Calculated properties

Q: What does DFT-r2SCAN give for Cu4AuAl (C2/m)?
A: The elastic constant (C44) is 84.7 GPa, the elastic constant (C55) is 43.0 GPa, the elastic constant (C66) is 78.2 GPa, the elastic constant (C15) is 21.5 GPa, the elastic constant (C25) is 0.4 GPa and the elastic constant (C35) is -24.2 GPa.

Task: estimate the DFT-r2SCAN result for DySnGe (Cmcm).
Answer: elastic constant (C44) 43.4 GPa, elastic constant (C55) 76.4 GPa and elastic constant (C66) 51.0 GPa

Q: What does DFT-r2SCAN give for SrCa2MgF8 (P2/m)?
A: The elastic constant (C11) is 107 GPa, the elastic constant (C12) is 69.7 GPa, the elastic constant (C13) is 53.4 GPa, the elastic constant (C22) is 145 GPa, the elastic constant (C23) is 48.2 GPa and the elastic constant (C33) is 168 GPa.

Task: estimate the DFT-r2SCAN result for Nb2VRu5 (Pbam).
Answer: elastic constant (C44) 122 GPa, elastic constant (C55) 136 GPa and elastic constant (C66) 91.1 GPa

Task: estimate the DFT-r2SCAN result for DyNi2B2 (C2/c).
Answer: elastic constant (C44) 85.4 GPa, elastic constant (C55) 89.9 GPa, elastic constant (C66) 69.4 GPa, elastic constant (C15) 3.0 GPa, elastic constant (C25) -18.0 GPa and elastic constant (C35) 4.8 GPa

Q: What does r2SCAN+rVV10 give for Na2In2GeSe6 (Cc)?
A: The elastic constant (C46) is 0.4 GPa.

Q: What does DFT-r2SCAN give for Hf2Ta2C3 (C2/m)?
A: The elastic constant (C11) is 443 GPa, the elastic constant (C12) is 140 GPa, the elastic constant (C13) is 142 GPa, the elastic constant (C22) is 454 GPa, the elastic constant (C23) is 115 GPa and the elastic constant (C33) is 444 GPa.

Q: What does r2SCAN+U+rVV10 give for MnGa2Cl8 (Pc)?
A: The elastic constant (C44) is 8.5 GPa, the elastic constant (C55) is 9.4 GPa, the elastic constant (C66) is 7.3 GPa, the elastic constant (C15) is 2.1 GPa, the elastic constant (C25) is -1.3 GPa and the elastic constant (C35) is -0.4 GPa.

Q: What does r2SCAN+rVV10 give for BaIn2Te2Se2 (Cccm)?
A: The elastic constant (C44) is 11.0 GPa, the elastic constant (C55) is 16.1 GPa and the elastic constant (C66) is 17.0 GPa.

Task: estimate the r2SCAN+U result for Sr4MnTi3O12 (Im-3m).
Answer: elastic constant (C11) 352 GPa, elastic constant (C12) 107 GPa and elastic constant (C44) 126 GPa

Task: estimate the DFT-r2SCAN result for La2NiZn (P21/m).
Answer: elastic constant (C11) 49.7 GPa, elastic constant (C12) 27.9 GPa, elastic constant (C13) 33.9 GPa, elastic constant (C22) 66.0 GPa, elastic constant (C23) 26.9 GPa and elastic constant (C33) 50.8 GPa

Q: What does DFT-r2SCAN give for Sc2Cu5Al5 (Pmmm)?
A: The elastic constant (C11) is 252 GPa, the elastic constant (C12) is 58.0 GPa, the elastic constant (C13) is 69.1 GPa, the elastic constant (C22) is 215 GPa, the elastic constant (C23) is 60.9 GPa and the elastic constant (C33) is 207 GPa.

Q: What does r2SCAN+rVV10 give for C8H10CdCl2N4 (Pc)?
A: The elastic constant (C44) is 11.7 GPa, the elastic constant (C55) is 5.8 GPa, the elastic constant (C66) is 6.1 GPa, the elastic constant (C15) is 3.1 GPa, the elastic constant (C25) is -0.5 GPa and the elastic constant (C35) is 2.6 GPa.

Q: What does DFT-r2SCAN give for SrCa2Ag4 (Immm)?
A: The elastic constant (C44) is 20.4 GPa, the elastic constant (C55) is 16.2 GPa and the elastic constant (C66) is 22.5 GPa.

Task: estimate the DFT-r2SCAN result for La3Cu3Zn8 (Immm).
Answer: elastic constant (C11) 131 GPa, elastic constant (C12) 60.1 GPa, elastic constant (C13) 44.1 GPa, elastic constant (C22) 99.5 GPa, elastic constant (C23) 67.6 GPa and elastic constant (C33) 100 GPa

Task: estimate the DFT-r2SCAN result for In2S3 (C2/m).
Answer: elastic constant (C11) 73.2 GPa, elastic constant (C12) 50.6 GPa, elastic constant (C13) 47.1 GPa, elastic constant (C22) 119 GPa, elastic constant (C23) 28.3 GPa and elastic constant (C33) 107 GPa

Q: What does r2SCAN+U give for TiTa3O6 (R-3)?
A: The elastic constant (C15) is -18.5 GPa.

Q: What does DFT-r2SCAN give for η-Nb3Fe3N (Fd-3m)?
A: The elastic constant (C11) is 389 GPa, the elastic constant (C12) is 132 GPa and the elastic constant (C44) is 108 GPa.

Task: estimate the DFT-r2SCAN result for rock-salt SnS (Fm-3m).
Answer: elastic constant (C11) 143 GPa, elastic constant (C12) 16.2 GPa and elastic constant (C44) 21.1 GPa

Task: estimate the DFT-r2SCAN result for Ni2AuSe4 (P-1).
Answer: elastic constant (C45) -2.4 GPa, elastic constant (C46) 0.0 GPa and elastic constant (C56) 10.0 GPa

Task: estimate the DFT-r2SCAN result for AuInSnS3 (Cmcm).
Answer: elastic constant (C11) 86.6 GPa, elastic constant (C12) 27.5 GPa, elastic constant (C13) 35.2 GPa, elastic constant (C22) 54.2 GPa, elastic constant (C23) 33.4 GPa and elastic constant (C33) 147 GPa

Task: estimate the DFT-r2SCAN result for Ba2Au4GaGe3 (P-4m2).
Answer: elastic constant (C11) 119 GPa, elastic constant (C12) 39.0 GPa, elastic constant (C13) 60.5 GPa, elastic constant (C33) 107 GPa, elastic constant (C44) 39.3 GPa and elastic constant (C66) 22.1 GPa

Q: What does DFT-r2SCAN give for GdRuO4 (P-1)?
A: The elastic constant (C11) is 309 GPa, the elastic constant (C12) is 119 GPa, the elastic constant (C13) is 123 GPa, the elastic constant (C22) is 323 GPa, the elastic constant (C23) is 95.1 GPa and the elastic constant (C33) is 219 GPa.

Q: What does DFT-r2SCAN give for SnIrS (P21/c)?
A: The elastic constant (C11) is 211 GPa, the elastic constant (C12) is 79.3 GPa, the elastic constant (C13) is 75.2 GPa, the elastic constant (C22) is 273 GPa, the elastic constant (C23) is 80.4 GPa and the elastic constant (C33) is 227 GPa.